{"compound": "aluminum nitride (AlN)", "system": "complex formed by a Ti dopant on an Al site and H at an interstitial site, charge +1, spin 1/2, about Cs symmetry, nucleus: Al with 4 N at 1.88 to 1.90 Å, 3.21 Å from the atom with the most spin", "method": "r2SCAN on HSE06 geometries", "remark": "this charge is never the stable one; the isotropic part lacks core polarization", "²⁷Al isotropic hyperfine coupling constant [MHz]": 18.3, "²⁷Al anisotropic hyperfine constant b (A∥ = a + 2b) [MHz]": 1.38}